DFT results

Task: estimate the PBEsol result for Sc_Zr in Fe3VZr2 (R-3m) (1 of 8 replaced).
Answer: density of states within about 0.4 eV of the Fermi level 0.997 states/eV per atom, spin polarisation near the Fermi level -20.50 %, net spin moment of the cell 7.443 μB and largest spin moment on one atom 0.982 μB

Task: estimate the TM result for Te_i^× in ZnY8Te4Se3 (R-3m) (calculated in a cell of 32 atoms).
Answer: density of states within about 0.4 eV of the Fermi level 0.477 states/eV per atom

Q: What does optB88-vdW give for CuIr4Ca2Ge3 (C222)?
A: The density of states within about 0.4 eV of the Fermi level is 0.386 states/eV per atom.

Q: What does BEEF-vdW give for Nb_Ta in Mo2W4VTa (P-4m2) (1 of 4 replaced)?
A: The density of states within about 0.4 eV of the Fermi level is 0.481 states/eV per atom.

Task: estimate the LDA result for BiInNi2 (P-6m2).
Answer: density of states within about 0.4 eV of the Fermi level 0.651 states/eV per atom

Task: estimate the PBEsol result for V_S^× in Ca2S (R-3m) (calculated in a cell of 24 atoms).
Answer: density of states within about 0.4 eV of the Fermi level 0.593 states/eV per atom

Q: What does PBEsol give for Tl_Ga in Ga4Zn2Ta (I4/mmm) (1 of 16 replaced)?
A: The density of states within about 0.4 eV of the Fermi level is 0.367 states/eV per atom.

Q: What does r2SCAN give for a neutral La-on-Pt antisite in La3Pt2Si4 (C2/m) (27-atom cell)?
A: The density of states within about 0.4 eV of the Fermi level is 0.522 states/eV per atom.

Task: estimate the r2SCAN+rVV10 result for S_W^× (site 2 of 2) in W2Ta2S3Se5 (P3m1) (calculated in a cell of 36 atoms).
Answer: density of states within about 0.4 eV of the Fermi level 0.387 states/eV per atom

Task: estimate the r2SCAN+SOC result for Cl substituting for C in TaMo3C2N2 (P-6m2) (1 in 8).
Answer: density of states within about 0.4 eV of the Fermi level 0.276 states/eV per atom

Task: estimate the HSE06 result for Pt_As^× (6-fold site) in Pt2BaAs2 (I4/mmm) (calculated in a cell of 30 atoms).
Answer: density of states within about 0.4 eV of the Fermi level 0.267 states/eV per atom

Q: What does r2SCAN give for Ru2PN3 (Pm)?
A: The density of states within about 0.4 eV of the Fermi level is 0.371 states/eV per atom.

Task: estimate the r2SCAN result for Hf_Ti in Sn3Ir2Ti3 (P-62m) (1 of 9 replaced).
Answer: density of states within about 0.4 eV of the Fermi level 0.673 states/eV per atom

Task: estimate the vdW-DF2 result for Al2Pd3Ca (P6/mmm) (remark: doubtful).
Answer: density of states within about 0.4 eV of the Fermi level 0.344 states/eV per atom

Q: What does HSE06 give for Zr_Hf (next to 4 C and 1 N) in Hf8C4N3 (C2/m) (1 of 16 replaced)?
A: The density of states within about 0.4 eV of the Fermi level is 0.199 states/eV per atom.

Task: estimate the r2SCAN result for W13TaTi4 (P3m1) (pair in the close arrangement).
Answer: density of states within about 0.4 eV of the Fermi level 0.751 states/eV per atom

Q: What does PBEsol give for Co_Cu in CuAuRh2Sc4 (R-3m) (1 of 4 replaced)?
A: The density of states within about 0.4 eV of the Fermi level is 0.630 states/eV per atom.

Q: What does PBEsol give for Tl_In in In4La3Ge (I4/mcm) (1 of 16 replaced) (remark: doubtful: the cells may differ in a second way, such as a distortion that only some of them made, so their differences needn't come from the stated change)?
A: The density of states within about 0.4 eV of the Fermi level is 0.633 states/eV per atom.

Q: What does HSE06 give for Sb substituting for Bi (next to 6 Hf) in Hf3TiBi2P2 (P3m1) (1 in 8)?
A: The density of states within about 0.4 eV of the Fermi level is 0.251 states/eV per atom.

Q: What does HSE06 give for Al_Si (4-fold site) in RuSrSi3 (I4mm) (1 of 27 replaced)?
A: The density of states within about 0.4 eV of the Fermi level is 0.394 states/eV per atom.

Q: What does PBEsol give for Nb9SeS8 (Cc) (mid pair)?
A: The density of states within about 0.4 eV of the Fermi level is 0.589 states/eV per atom and the interaction energy of the pair (negative for attraction) is 0.035 eV.

Task: estimate the SCAN result for Zn3CoMg2 (R-3m).
Answer: density of states within about 0.4 eV of the Fermi level 0.445 states/eV per atom

Q: What does LDA give for Nb12Se3S (Fm-3)?
A: The density of states within about 0.4 eV of the Fermi level is 0.580 states/eV per atom.

Task: estimate the HSE06 result for Ag_Pd in NiPdScSi3 (C2/m) (1 of 8 replaced).
Answer: density of states within about 0.4 eV of the Fermi level 0.304 states/eV per atom